First-principles data

When the (010) surface of Hf2TaNbC4 in C2/m (6.4 Å film) is calculated with DFT (PBE), the density of states within about 0.2 eV of the Fermi level is 0.416 states/eV per atom.
When the (100) surface of ScAu2 in I4/mmm (3.5 Å film) is calculated with DFT (PBE), the density of states within about 0.2 eV of the Fermi level is 0.801 states/eV per atom.
We ran RPBE on CrMoB4 in Immm (remark: doubtful: it includes the strain energy of another functional's geometry) and found that its formation energy is -0.29 eV per atom.
When the (110) surface of chalcopyrite CuAlSe2 in I-42d (3.9 Å film) is calculated with PBE+D3(BJ), the calculated band gap is 2.47 eV. In experiments on bulk CuAlSe2 (I-42d), the band gap is 2.6 eV.
When a neutral P vacancy in SrIrP in P213 (24-atom cell) is calculated with DFT (PBEsol), the mean outward shift of the defect site's first shell of neighbours is -0.608 Å and the largest shift of a host atom is 0.616 Å.
When the (001) surface of Sc2AlN3 in I4/mmm (13.1 Å film) is calculated with DFT (r2SCAN), the electron affinity is 2.67 eV.
When the Bi_Nb defect in NbMoS4 in Pmma (1/4 substitution) is calculated with DFT-LDA (remark: doubtful: it includes the strain energy of another functional's geometry), the substitution energy is 6.03 eV.
We ran DFT (PBEsol) on the Ti_Nb defect in spinel LiZnNbO4 (1/4 substitution) and found that its net spin moment of the cell is 0.956 μB and its largest spin moment on one atom is 0.104 μB.
We ran PBE+D3(BJ) on a neutral C interstitial in YCBr in C2/m (24-atom cell) and found that its density of states within about 0.4 eV of the Fermi level is 0.149 states/eV per atom.
When a wurtzite AgBr(11-20) slab (17.4 Å thick film) is calculated with PET-MAD-S 1.6 (machine-learned potential), the surface energy is 0.09 J/m².
We ran DFT (PBEsol) on a GaAlNAs(11-20) slab in P3m1 (7.0 Å thick film) and found that its ionization potential is 4.91 eV.
When Zn2Cd2TeSe2S in P2 is calculated with PBE+D3, the hole mass (harmonic mean over directions) is 0.191 m_e.
When a nanosheet of SnSSe in P2/m (1 layer thick) is calculated with r²SCAN+D3(BJ), the ionization potential is 6.45 eV.
We ran DFT-LDA on NaSn5 in P-42_1m (remark: doubtful) and found that its density of states within about 0.4 eV of the Fermi level is 0.250 states/eV per atom.
When SrPbZrHfO6 in I-4 is calculated with optB88-vdW, the calculated band gap is 3.52 eV.
We ran optB88-vdW on the Se_P defect in Ti2NP in R-3m (doped with 14.3% selenium) (remark: doubtful: the average over energy may be far from the value at the Fermi level itself, and can even change the other way) and found that its density of states within about 0.4 eV of the Fermi level is 0.457 states/eV per atom.
We ran PBE+D3 on an antifluorite Li2Se(111) slab (3.4 Å thick film) and found that its surface energy is 0.51 J/m².
We ran DFT (PBE) on Y2InAlO6 in R3 and found that its calculated band gap is 3.85 eV.
We ran r²SCAN+D3(BJ)-ATM on Sb4S3Te3 in Cm and found that its hole mass (harmonic mean over directions) is 0.224 m_e.
We ran DFT (PBEsol) on the In_Sn defect (6-fold site) in Zr10Sn7 in P-31m (1/14 substitution) and found that its density of states within about 0.4 eV of the Fermi level is 0.701 states/eV per atom.
When a pyrite-type FeSe2(001) slab (11.4 Å thick film) is calculated with DFT (PBEsol) (remark: doubtful), the surface energy is 1.11 J/m².
We ran DFT-LDA on the (110) surface of rock-salt SnSe in Fm-3m (10.5 Å film) and found that its surface energy is 0.55 J/m².
We ran DFT (PBEsol) on the Se_Ge^{×} defect (next to 2 S and 1 Se) in a sheet of Ge2SSe (supercell of 32 atoms) (remark: doubtful) and found that its electron affinity is 3.89 eV.
When a Ba3P4(010) slab in Fdd2 (18.3 Å thick film) is calculated with PBE+D4, the electron affinity is 2.24 eV.